PBEsol gives Co interstitial migration in sinoite (disilicon dinitride oxide) (path: the lowest for long-range travel along one line, charge +1) (remark: not checked against measurements) an E_mig of 0.26 eV.
r²SCAN predicts that an O atom (bonded to 4 Zn; 3.18 Å from the defect) at interstitial H (charge -1; as H on metal; nearest metals Zn at 1.7 Å, Zn at 1.7 Å, Zn at 1.9 Å, Zn at 3.1 Å and Zn at 3.2 Å) in a-In-Zn-O (cation ratio In:Zn = 1:5) (remark: such values missed their lab check; a learned potential made the glass; usually not the lowest form at this charge; the sign means little, as η is near 1) has a nuclear quadrupole coupling constant C_Q of ¹⁷O of -3.04 MHz and an EFG tensor asymmetry of 0.97.
harmonic transition-state theory on RPBE//rev-vdW-DF2 gives the reaction Ir(EtCp)(cod)* → Ir(EtCp)* + cod* on Ir(211) precovered with 7.7 NH per nm² (1.82 nm² cell, cod: 1,5-cyclooctadiene) (remark: an adsorbed state may be short-lived; the path may rise further; only an estimate, as no saddle converged; may be too fast, as any rise to the separated fragments isn't counted; the reactant is unbound in this method, so this means little) a log10 k_fwd (s⁻¹) at 200 °C of -8.7, a log10 k_fwd (s⁻¹) at 300 °C of -4.8 and a log10 k_fwd (s⁻¹) at 400 °C of -2.1.
r2SCAN on HSE06 geometries gives a Se–Au defect pair (Se_Si–Au_Si) in silicon-I (charge 0, spin 1/2, about Cs symmetry, nucleus: Si with 4 Si at 2.36 to 2.37 Å, 3.79 Å from the atom with the most spin, mean of 2 alike) (remark: sensitive to the k-mesh) a Voronoi atomic spin population ρ of 0.041 electrons.
HSE06 on r2SCAN geometries gives an O atom (bonded to 2 In and 2 Zn; 3.08 Å from the defect) at two interstitial H from a split H2 (charge 0; as one H on metal and a hydroxyl; the metals nearest to either H are Zn at 1.7 Å, Zn at 1.8 Å, In at 2.7 Å, Zn at 2.7 Å and Zn at 2.7 Å) in amorphous In-Ga-Zn oxide (In:Ga:Zn = 5:1:6) (remark: such values missed their lab check; a learned potential made the glass) a nuclear quadrupole coupling constant C_Q of ¹⁷O of 4.08 MHz.
rev-vdW-DF2 predicts that solid Al(C8H11N2)2(Me) (C8H11N2 has SMILES CC(C)N=Cc1ccc[n-]1) (molecular crystal, space group P21/c, 8 formula units per primitive cell) has a ⟨Al–N⟩ of 2.007 Å, a ⟨Al–C⟩ of 1.992 Å, a minimum intermolecular C–H distance of 2.65 Å, a min. intermol. H-H dist. of 2.08 Å, a min. intermol. C-C dist. of 3.51 Å and a minimum intermolecular Al–C distance of 4.10 Å.
r²SCAN predicts that V_O near the SiO2/GaN(1-100) interface (molecular O2 reference state, Fermi level at Ev of GaN, site bonded to 2 Si lying 1.5 Å into amorphous SiO2 from interface 1) (remark: one site in one model; the defect moves or rebonds away from this site; not checked against measurements) has a defect formation energy in charge state +2 of 1.20 eV.
rev-vdW-DF2 predicts that the band of the antisymmetric C-H stretch of CH3 bonded to N (the lower in wavenumber of 2 such; 3 modes per cell) at the reacting site after the step Zn-O-H* + Hf(NMe2)4 → Zn-O-Hf(NMe2)3* + HNMe2 (earlier: ZnMe2 binds at O-H and loses Me as CH4, then H2O replaces the grafted group's Me with OH, releasing CH4) on α-cristobalite SiO2(101) with 4.9 single silanols per nm² (1.6 nm² cell) (remark: not checked against measurements; the product may have lower forms) has a per-cell infrared absorption intensity for light polarized normal to the surface of 16 km/mol.
r2SCAN with HSE06 band edges gives a Ru atom occupying a Mg lattice site (Ru_Mg) in magnesium aluminate spinel (Fd-3m) (at the chemical-potential limit giving the lowest formation energy, Δμ(Ru) = 0 eV, Δμ(Mg) = -4.45 eV (elemental references)) (remark: not checked against measurements) an E_f(q = +2, EF = E_VBM) of -2.87 eV, an E_f(q = +1, EF = E_VBM) of -0.43 eV, an E_f(q = 0, EF = E_VBM) of 3.18 eV, an E_f(q = -1, EF = E_VBM) of 8.69 eV, an E_f(q = -2, EF = E_VBM) of 15.84 eV and a formation energy ΔEf with the Fermi level at the center of the bandgap of 3.16 eV.
r²SCAN predicts that a Zn atom (bonded to 2 O and 1 H; to 3 O without the defect; 1.71 Å from the defect) at an O vacancy holding one H (charge +1; as H on metal; the missing O was bonded to 2 Ga and 1 Zn; nearest metals Ga at 1.8 Å, Zn at 2.0 Å, Ga at 2.8 Å, Ga at 3.5 Å and Ga at 3.6 Å) in amorphous Ga-Zn oxide (Ga:Zn = 1:1) (remark: not checked against measurements; a learned potential made the glass; without the cell's charged background, about 0.2 eV higher per unit of positive charge; with the core hole its sign may differ) has an initial-state ΔBE(Zn 1s) vs. the Zn mean in the defect-free film of 1.41 eV and an initial-state Zn 1s core-level binding energy shift relative to the same atom in the defect-free structure of 0.65 eV.
HSE06 on r2SCAN geometries predicts that a Ga atom (bonded to 5 O at 1.83 to 2.00 Å) in amorphous In-Ga-Zn-O (In:Ga:Zn = 2:3:1) (quenched structure 6, no defects) (remark: such values missed their lab check; a learned potential made the glass) has a ⁷¹Ga quadrupole coupling constant (C_Q) of -11.0 MHz.
r2SCAN on r2SCAN+rVV10 geometries predicts that a C atom (bonded to 3 H and C) of intact adsorbed BuSH on bare Ge(100), with buckled dimers (p(2×2)) (coverage 0.78 per nm²) has a Bader atomic charge q(C) in the electronic ground state of -0.01 e, a Bader charge on C in the core-hole state, including the charge of the hole of -1.15 e and a gain in QTAIM electron population of the adsorbate due to the core hole (exaggerates the charge transfer) of 0.12.